Simulation summary

CuRh3 [P4/mmm], on the lattice of IrRh3 by HSE06 => density of states within about 0.2 eV of the Fermi energy 0.736 states/eV per atom, mean Fermi speed 4.976 10⁵ m/s